Calculated properties

## TiSi2 (titanium disilicide) [Cmcm], Rh substitutional on Ti, element-rich limits at μ_i = μ_i(pure element) or where a vacancy formation energy reaches zero, other compounds neglected
optB86b-vdW on r2SCAN geometries results
remark: not checked against measurements
solution energy of Rh under Ti-rich conditions, relative to bulk Rh: 1.86 eV
solution energy of Rh under Si-rich conditions, relative to bulk Rh: 0.16 eV

## interstitially incorporated Mg in amorphous NbN, seeded in the largest open-volume sites and relaxed, site-averaged
DFT-r2SCAN results
remark: not checked against measurements; a learned potential made the glass; an estimate, as the glass settled further at some sites; the glass settled further at some sites
solution energy with bulk magnesium as the reference state: 0.09 eV

## WC (tungsten carbide) [P-6m2], Pd interstitial defect
DFT-r2SCAN results
remark: not checked against measurements
E_sol(Pd) vs. bulk Pd: 11.58 eV

## Ta4N3 [I4/mmm], Na substitutional on Ta, ordered-vacancy NaCl-type structure, most stable of the symmetry-inequivalent sites
optB86b-vdW on r2SCAN geometries results
remark: not checked against measurements
solution energy of Na relative to bulk Na and bulk Ta: 0.87 eV

## MoC (molybdenum monocarbide) [P-6m2], Cd substitutional on C, element-rich limits at μ_i = μ_i(pure element) or where a vacancy formation energy reaches zero, other compounds neglected
RPBE on r2SCAN geometries results
remark: not checked against measurements
solution energy of Cd under Mo-rich conditions, relative to bulk Cd: 9.14 eV
solution energy of Cd under C-rich conditions, relative to bulk Cd: 9.51 eV

## Ni3Si (trinickel silicide) [Pm-3m], Ti substitutional on Si, element-rich limits at μ_i = μ_i(pure element) or where a vacancy formation energy reaches zero, other compounds neglected
optB86b-vdW on r2SCAN geometries results
remark: not checked against measurements
solution energy of Ti under Ni-rich conditions, relative to bulk Ti: -1.80 eV
solution energy of Ti under Si-rich conditions, relative to bulk Ti: 0.01 eV

## IrSi (iridium monosilicide) [Pnma], Br trapped at a vacancy of Ir, Br coordinated by 6 Si and 1 Ir, vacancy formation energy included, Br referenced to Br2 gas and removed Ir to elemental Ir
DFT-r2SCAN results
remark: not checked against measurements
E_sol (no ZPE): 4.26 eV
ZPE-corrected solution energy: 4.29 eV

## Ta2N [P-31m], S trapped at a vacancy of Ta, S next to 5 Ta and 1 N, host N displaced off the lattice sites, including the vacancy's formation, S taken from S2 gas, removed Ta referred to the pure element
RPBE on rescaled r2SCAN geometries results
remark: not checked against measurements
E_sol (no ZPE): 1.85 eV
ZPE-corrected solution energy (ZPE from r2SCAN): 1.89 eV

## glassy Y2O3, one triplet O2 molecule, lowest-energy site in one cell, centered 2.05 Å from the nearest atom of the pristine glass, shortest O–O contact 2.58 Å
r2SCAN+rVV10 results
remark: not checked against measurements; a learned potential made the glass; bonds of the glass change; the search can miss sites where the gas takes an electron or reacts; the gas is partly an ion, which semilocal DFT favours
E(host + dissolved gas) − E(host) − E(free gas): -0.08 eV
zero-point vibrational energy (ZPVE) correction to the solution energy: 0.04 eV

## NbAl3 (niobium trialuminide) [I4/mmm], Hf substitutional on Al, lowest-energy inequivalent site, rich limits bounded by the elemental phases or spontaneous vacancy formation, competing compounds not considered
optB86b-vdW on r2SCAN geometries results
remark: not checked against measurements
solution energy of Hf under Nb-rich conditions, relative to bulk Hf: 0.28 eV
solution energy of Hf under Al-rich conditions, relative to bulk Hf: 0.84 eV

## ZrB2 (zirconium diboride) [P6/mmm], Sc substitutional on Zr, element-rich limits at μ_i = μ_i(pure element) or where a vacancy formation energy reaches zero, other compounds neglected
RPBE on r2SCAN geometries results
remark: not checked against measurements; may not be converged with the cell's size
solution energy of Sc under Zr-rich conditions, relative to bulk Sc: 0.15 eV
solution energy of Sc under B-rich conditions, relative to bulk Sc: -2.84 eV

## Mo3Al [Pm-3n], Pt substitutional on Mo
optB86b-vdW on r2SCAN geometries results
remark: not checked against measurements
solution energy of Pt relative to bulk Pt and bulk Mo: 0.32 eV

## Zr [P63/mmc], Nb on Zr's site
RPBE on r2SCAN geometries results
remark: not checked against measurements
E_sol(Nb) vs. bulk Nb: 0.63 eV

## Ru2Al3 [I4/mmm], Ni substitutional on Al, lowest-energy inequivalent site
RPBE on r2SCAN geometries results
remark: not checked against measurements
solution energy of Ni relative to bulk Ni and bulk Al: 1.53 eV

## Ti2N [P42/mnm], interstitial He, most stable site without zero-point energy, He next to 4 Ti and 1 N, He taken from He gas
DFT-r2SCAN results
remark: not checked against measurements
E_sol (no ZPE): 3.13 eV

## TaB2 (tantalum diboride) [P6/mmm], C trapped at a vacancy of B, C coordinated by 3 B, vacancy formation energy included, C from CH4 releasing H2, removed B referenced to elemental B
PBEsol on rescaled r2SCAN geometries results
remark: not checked against measurements; the real crystal is probably full of vacancies, unlike this ideal one
E_sol (no ZPE): 4.13 eV
ZPE-corrected solution energy (ZPE from r2SCAN): 3.56 eV

## AuAl2 (purple plague) [Fm-3m], Sb substitutional on Al, element-rich limits at μ_i = μ_i(pure element) or where a vacancy formation energy reaches zero, other compounds neglected
RPBE on r2SCAN geometries results
remark: not checked against measurements
solution energy of Sb under Au-rich conditions, relative to bulk Sb: 0.73 eV
solution energy of Sb under Al-rich conditions, relative to bulk Sb: 1.36 eV

## interstitially incorporated Mo in amorphous W2C, seeded in the largest open-volume sites and relaxed, site-averaged
DFT-r2SCAN results
remark: not checked against measurements; a learned potential made the glass; an estimate, as the glass settled further at some sites
solution energy with bulk molybdenum as the reference state: 1.04 eV

## Ti2AlC [P63/mmc], Ge substitutional on Al
optB86b-vdW on r2SCAN geometries results
remark: not checked against measurements
solution energy of Ge relative to bulk Ge and bulk Al: -0.62 eV

## single Ni interstitial in amorphous SiOₓ, x = 1.5, charge state +1, E_F at midgap, averaged over the lowest-energy site of each cell
r2SCAN+rVV10 on r2SCAN geometries results
remark: not checked against measurements; the glass is a bond-switching model
solution energy with bulk nickel as the reference state: 2.69 eV
incorporation energy relative to an isolated Ni atom: -2.16 eV

## TiB2 (titanium diboride) [P6/mmm], N interstitial defect, lowest-energy site, N coordinated by 2 B, host B pushed off lattice sites, relative to N2 gas
DFT-r2SCAN results
remark: not checked against measurements
E_sol (no ZPE): 4.65 eV
ZPE-corrected solution energy: 4.70 eV

## interstitially incorporated Ni in amorphous Hf2Si2O5N2, charge state +2, E_F at midgap, averaged over the lowest-energy site of each cell
DD-PBE0 on r2SCAN geometries results
remark: not checked against measurements; a learned potential made the glass
incorporation energy relative to an isolated Ni atom: -3.00 eV

## glassy Y2Si2O7, one He atom, deepest energy well in a single cell, centered 2.57 Å from the closest atom of the undisturbed matrix, with a closest contact of 2.59 Å between He and O
r2SCAN on r2SCAN+rVV10 geometries results
remark: not checked against measurements; a learned potential made the glass
E(host + dissolved gas) − E(host) − E(free gas): 0.10 eV

## RuSi (ruthenium monosilicide) [Pm-3m], I interstitial defect, lowest-energy site, I kicks out Si and occupies its site, I coordinated by 8 Ru and 7 Si, host Si displaced off-lattice, I referenced to HI with H2 as by-product
r2SCAN+rVV10 on rescaled r2SCAN geometries results
remark: not checked against measurements; the small cell strains the interstitial, raising its energy
E_sol (no ZPE): 12.44 eV
ZPE-corrected solution energy (ZPE from r2SCAN): 12.47 eV

## Pd2Si [P-62m], Cu on Si's site, the lowest of the inequivalent sites, rich limits set by the pure elements or spontaneous vacancies, ignoring other compounds
DFT-r2SCAN results
remark: not checked against measurements
solution energy of Cu under Pd-rich conditions, relative to bulk Cu: -0.54 eV
solution energy of Cu under Si-rich conditions, relative to bulk Cu: 1.54 eV

## HfN (hafnium nitride) [Fm-3m], Sn substitutional on N, element-rich limits at μ_i = μ_i(pure element) or where a vacancy formation energy reaches zero, other compounds neglected
DFT-r2SCAN results
remark: not checked against measurements
solution energy of Sn under Hf-rich conditions, relative to bulk Sn: 7.64 eV
solution energy of Sn under N-rich conditions, relative to bulk Sn: 8.52 eV

## CoSi2 (cobalt disilicide) [Fm-3m], H trapped at a vacancy of Si, H coordinated by 1 Si and 2 Co, vacancy formation energy included, H referenced to H2 gas and removed Si to elemental Si
RPBE on rescaled r2SCAN geometries results
remark: not checked against measurements
E_sol (no ZPE): 2.20 eV
ZPE-corrected solution energy (ZPE from r2SCAN): 2.23 eV

## glassy GeS2, one Cl2 molecule, deepest energy well in a single cell, centered 3.49 Å from the closest atom of the undisturbed matrix, with a closest contact of 2.54 Å between Cl and S
r2SCAN+rVV10 results
remark: not checked against measurements; a learned potential made the glass; for the intact gas, which may also react with the glass
E(host + dissolved gas) − E(host) − E(free gas): -0.71 eV
zero-point vibrational energy (ZPVE) correction to the solution energy: 0.02 eV

## RhSi [Pnma], Mo on Rh's site
RPBE on r2SCAN geometries results
remark: not checked against measurements
solution energy of Mo relative to bulk Mo and bulk Rh: 1.84 eV

## glassy MgAl2O4, one N2 molecule, deepest energy well in a single cell, centered 2.28 Å from the closest atom of the undisturbed matrix, with a closest contact of 2.10 Å between N and Mg
PBE0-D3(BJ) on r2SCAN+rVV10 geometries results
remark: not checked against measurements; a learned potential made the glass; bonds of the glass change
E(host + dissolved gas) − E(host) − E(free gas): 0.71 eV

## NbC (niobium monocarbide) [Fm-3m], Ni interstitial defect
optB86b-vdW on r2SCAN geometries results
remark: not checked against measurements
E_sol(Ni) vs. bulk Ni: 3.86 eV

## HfB2 [P6/mmm], interstitial Ag
PBEsol on r2SCAN geometries results
remark: not checked against measurements; may not be converged with the cell's size; it pushes an atom of B off its site
E_sol(Ag) vs. bulk Ag: 10.62 eV